Calculated properties

| formula | symmetry | functional | local magnetic moment on Hf [μ_B] |
|---|---|---|---|
| intermetallic HfNb$_3$Co$_8$ | R3m | r2SCAN meta-GGA | -0.22 |